{"formula": "ferroelectric LiNbO3", "sg": "R3c", "case": "As substituting for Nb, 1 in 8", "xc": "PET-OMat-S (machine-learned potential)", "substitutional energy [eV]": 5.57}
{"formula": "B11 TiAu", "case": "As(Au), sublattice concentration 1/16", "xc": "GGA-PBEsol", "substitutional energy [eV]": 0.07}
{"formula": "hexagonal TaN", "sg": "P-62m", "case": "Ir(Ta) (6-fold site), sublattice concentration 1/18", "xc": "HSE", "substitutional energy [eV]": 5.13}
{"formula": "delafossite AgInO2", "sg": "R-3m", "case": "Se substituting for In, 1 in 7", "xc": "r²SCAN", "substitutional energy [eV]": 5.10}
{"formula": "AmSb", "sg": "R-3m", "case": "Y substituting for Am, 1 in 14", "xc": "r²SCAN", "remark": "doubtful: it includes the strain energy of another functional's geometry", "substitutional energy [eV]": -0.76}
{"formula": "monoclinic Sn5Ge2Si5", "sg": "Pm", "case": "Pb(Sn) (next to 1 Ge and 3 Sn), sublattice concentration 1/10", "xc": "PET-OMat-S (machine-learned potential)", "substitutional energy [eV]": 0.57}
{"formula": "tetragonal Mg3SnSe4", "sg": "I-42m", "case": "Pb(Sn), sublattice concentration 1/5", "xc": "PBEsol+D3", "remark": "doubtful: it includes the strain energy of another functional's geometry", "substitutional energy [eV]": -0.39}
{"formula": "perovskite YTiO3", "sg": "Pnma", "case": "P substituting for O (5-fold site), 1 in 24", "xc": "vdW-DF2", "remark": "doubtful: it includes the strain energy of another functional's geometry", "substitutional energy [eV]": 6.23}
{"formula": "trigonal Pt2Ge", "sg": "P31m", "case": "Sb(Pt) (10-fold site), sublattice concentration 1/18", "xc": "r2SCAN+SOC", "remark": "doubtful: it includes the strain energy of another functional's geometry", "substitutional energy [eV]": 0.87}
{"formula": "trigonal Ag3CuAl2", "sg": "P3m1", "case": "Si(Al) (site 2 of 2), sublattice concentration 1/8", "xc": "LDA", "remark": "doubtful: it includes the strain energy of another functional's geometry", "substitutional energy [eV]": 0.66}
{"formula": "2H-CuAlO2", "sg": "P63/mmc", "case": "P substituting for Al, 1 in 8", "xc": "r2SCAN+rVV10", "substitutional energy [eV]": 7.66}
{"formula": "tetragonal Cs2ScCl5", "sg": "P4/mmm", "case": "I(Cl) (6-fold site), sublattice concentration 1/20", "xc": "LDA", "remark": "doubtful: it includes the strain energy of another functional's geometry", "substitutional energy [eV]": 1.61}
{"formula": "orthorhombic KSn2I5", "sg": "Fmmm", "case": "In(Sn), sublattice concentration 1/8", "xc": "HSE", "substitutional energy [eV]": 0.62}
{"formula": "tetragonal Mg2HfPd9", "sg": "P4/mmm", "case": "In(Mg), sublattice concentration 1/4", "xc": "optB86b-vdW", "remark": "doubtful: it includes the strain energy of another functional's geometry", "substitutional energy [eV]": 0.07}
{"formula": "triclinic Cu2ZnSnS3Se", "sg": "P1", "case": "Te(S) (site 2 of 3), sublattice concentration 1/12", "xc": "GGA-PBEsol", "substitutional energy [eV]": 0.90}
{"formula": "rhombohedral NbWS4", "sg": "R3m", "case": "Se(S) (site 3 of 8), sublattice concentration 1/24", "xc": "HSE06+D3(BJ)", "substitutional energy [eV]": 0.55}